| Formula | Case | Theory | Remark | Result |
|---|---|---|---|---|
| a-InGaZnO (In:Ga:Zn = 4:1:1) | O atom (bonded to 4 In; 2.31 Å from the defect) at interstitial H (charge +1; as a hydroxyl; nearest metals In at 2.5 Å, In at 2.6 Å, In at 2.8 Å, Ga at 3.1 Å and In at 3.1 Å) | r2SCAN meta-GGA | such values missed their lab check; a learned potential made the glass | oxygen-17 quadrupolar coupling C_Q 1.57 MHz; EFG asymmetry parameter η 0.57 |
| Si0.5Ge0.5(100)-(2×1), with one H on each dimer atom | etch step (*Si)SiF3 + HF(g) → *SiH + SiF4(g) (HF breaking the last Si-Si back bond; once the site has reacted with 2 HF), at the Si that starts bonded to F at 1.58, F at 1.59, F at 1.59 and Si at 2.33 Å, whose 2.33 Å bond breaks, 1.22 nm² cell | transition-state theory on r2SCAN+rVV10 | this method missed its lab check on barriers; one random arrangement of the alloy | log10(r/s⁻¹) for barrier crossing per vacant site from the gas at 1 Torr and 25 °C -15.1; log10(r/s⁻¹) for barrier crossing per vacant site from the gas at 1 Torr and 250 °C -7.4; log10(r/s⁻¹) for barrier crossing per vacant site from the gas at 1 Torr and 600 °C -3.2; log10 of the rate constant in s⁻¹ for reaction from the adsorbed state at 25 °C -9.6; log10 of the rate constant in s⁻¹ for reaction from the adsorbed state at 250 °C -0.3 |
| gaseous Sc(SH)3⁺ | doublet, cation of: tris(sulfanyl)scandium | ωB97X-D3(BJ) | - | shortest Sc–S bond length (central atom to ligand) 2.297 Å; maximum Sc–S distance (central atom to ligand) 2.425 Å; smallest sulfur–scandium–sulfur angle 72 °; largest angle subtended at Sc by two S atoms 111 ° |
| the reaction SiH2N(CH3)2* → SiHN(CH3)2* + H* on Ni-terminated δ-Ni2Si(100) (axes b < a < c) | - | harmonic transition-state theory on RPBE//rev-vdW-DF2 | - | log10(k_f/s⁻¹) at 200 °C 11.6; log10(k_f/s⁻¹) at 300 °C 11.9; log10(k_f/s⁻¹) at 400 °C 12.2; base-10 logarithm of the per-site reverse rate constant in s⁻¹ at 300 °C and unit coverages 13.0 |
| gaseous TeF2 | name: tellurium difluoride | ωB97X-D3(BJ) | - | zero-point vibrational energy 0.094 eV |
| uncovered (0001) face of ruthenium | C atom (in C4H10AlO; bonded to 3 H and C; one of 2 alike) of reacted AlMe2(OiPr) (split into C4H10AlO (on Ru) and CH3 (on Ru)), coverage 0.99 per nm² | RPBE ΔSCF on r2SCAN+rVV10 geometries | not checked against measurements; other products may be lower; a charge-transfer final state, so the main line may lie higher | core-level C 1s binding-energy shift (relative to C bonded to 3 H and C in gaseous AlMe2(OiPr), after adding the adsorbate-free surface's work function) -0.44 eV |
| amorphous In-Ga-Zn oxide (In:Ga:Zn = 1:2:1) | In atom (neighbours O at 2.03, 2.08, 2.12, 2.12 and 2.25 Å; nearest metal Ga at 3.00 Å; 2.3 Å from the defect) at an O vacancy (charge +2; the missing O was bonded to 3 In; nearest metals In at 2.3 Å, In at 2.5 Å, In at 2.7 Å, Ga at 3.3 Å and Ga at 3.9 Å) | LAK on r2SCAN geometries | such values missed their lab check, which had only other elements; a learned potential made the glass | ¹¹⁵In nuclear quadrupole coupling constant (C_Q) 308 MHz; EFG asymmetry parameter η 0.63 |
| a-Si3N4 slab terminated by NH2 (4.3 nm⁻²) and NH (4.3 nm⁻²) | reaction N-H* + HfCl4 → N-HfCl3* + HCl at a full inhibitor layer of methanesulfonic acid (bound by MeSO3H + NH2* → CH3SO3* + NH3; 3.4 per nm²), 1.16 nm² cell | HSE06-D3(BJ)//r2SCAN+rVV10 | not checked against measurements; its edge-sharing tetrahedra may be unusually reactive; one patch of a glass that a learned potential made; the slab has a lower form | ΔE_TS (vs. separated reactants) 0.73 eV; activation barrier relative to the adsorbed state 2.24 eV; E_TS(inhibited) − E_TS(uninhibited), each at its best site 2.23 eV; energy of the adsorbed products relative to the separated reactants -0.49 eV; reaction energy including product desorption, relative to the separated reactants -0.19 eV |
| t-phase ZrO2 (P42/nmc) doped with 12.5% Y (cation-site basis) and 6.25% F (anion-site basis) | stress-free, one quasi-random Zr28Y4O60F4 cell | r2SCAN meta-GGA | not checked against measurements | short lattice constant of the pseudocubic cell 5.141 Å; intermediate pseudo-cubic cell parameter 5.143 Å; longest pseudocubic lattice constant 5.251 Å |
| amorphous InGaZnO4 | O atom (neighbours Ga at 1.82 Å (which has 4 O), Zn at 1.90 Å (4 O), Zn at 1.92 Å (3 O); 2.51 Å from the defect) at an O vacancy holding two H (charge +1; as two H on metals; the missing O was bonded to 3 In and 1 Zn; nearest metals Zn at 1.7 Å, In at 2.3 Å, In at 2.3 Å, In at 2.5 Å and Zn at 3.0 Å) | HSE06 on r2SCAN geometries | a learned potential made the glass; the structure isn't a minimum in HSE06; this form is never the stable one in HSE06 | l = 0 component of the spin population in the atom's PAW augmentation sphere 0.004 electrons; spin-up minus spin-down p occupancy of the atom's PAW sphere 0.047 electrons |
| Ge(100)-(2×1) with H-Ge-Ge-H surface dimers (one H per dimer atom) | reaction SiH3Me → SiH2Me* + H* (SiH3Me = methylsilane), 1.28 nm² cell, gas at 10 Pa | transition-state theory on rev-vdW-DF2//r2SCAN+rVV10 | this method missed its lab check on sticking probabilities; the product can fall back, so it assumes a further step that takes 1 s; with estimated vibrations | log10 of net reaction events per site per second at 150 °C, disregarding competing reactions -15.2; log10 of net reaction events per site per second at 250 °C, disregarding competing reactions -12.0; log10 of net reaction events per site per second at 350 °C, disregarding competing reactions -10.4; log10 of net reaction events per site per second at 450 °C, disregarding competing reactions -10.5 |
| gas-phase reaction SiH3(StBu) → SiH2 + tBuSH | - | transition-state theory on ωB97M(2)//PBE0-D3(BJ) | not checked against measurements; the saddle lies below the separated products | log10[k∞(200 °C)/s⁻¹] -15.7; log10[k∞(300 °C)/s⁻¹] -10.6; log10[k∞(400 °C)/s⁻¹] -7.0 |
| gas-phase dissociative electron attachment e⁻ + Mo(iPr)Cl5 → MoCl5 + iPr⁻ | - | r2SCAN-D4//ωB97X-D3(BJ) | not checked against measurements | thermodynamic threshold (T = 0 K) 0.87 eV |
| fluorinated monoclinic ZrO2(-111), with 18.0 F per nm² | reaction Zr* + 4 F* + 2 NH3(g) → Zr vacancy + ZrF4(NH3)2(g) at a top Zr atom (originally bonded to already come out onto the surface, 6.4 Å from its site, and has 6 F), in a rebuilt form of the surface, 1.33 nm² cell | r2SCAN+rVV10 | not checked against measurements; the surface has many rebuilt forms, and lower ones may exist; the surface is metastable, as it has a lower form | ΔE_overall per atom removed 0.61 eV |
| free-standing (101) slab of polar orthorhombic (Pca21) HfO2 with 12 cation layers | polar axis c, with 1 × (OH⁻ added on the positive face and H⁺ added on the negative face) per 36 Å² cell | r2SCAN+rVV10 | not checked against measurements | cation layer 7 effective coordination number (layers numbered from the +P face) 6.8; cation layer 8 effective coordination number (layers numbered from the +P face) 6.8; cation layer 9 effective coordination number (layers numbered from the +P face) 6.8; cation layer 10 effective coordination number (layers numbered from the +P face) 6.8; cation layer 11 effective coordination number (layers numbered from the +P face) 6.5; cation layer 12 effective coordination number (layers numbered from the +P face) 5.1 |
| amorphous Al2O3 with 7.2 OH per nm² | reaction [C6H5N]H* + Mo(NMe2)4 → [C6H5N]Mo(NMe2)3* + HNMe2 (Mo(NMe2)4 = tetrakis(dimethylamido)molybdenum) at a full inhibitor layer of aniline (bound by aniline + OH* → C6H6N* + H2O; 4.5 per nm²), 1.11 nm² cell, gas at 10 Pa | transition-state theory on r2SCAN+rVV10 | not checked against measurements; from a constrained structure, not a true saddle; one patch of a glass that a learned potential made; the final products' energy is unknown; the slab has a lower form; with estimated vibrations | log10 of net reaction events per site per second at 150 °C, disregarding competing reactions -68.6; log10 of net reaction events per site per second at 250 °C, disregarding competing reactions -56.5; log10 of net reaction events per site per second at 350 °C, disregarding competing reactions -48.3 |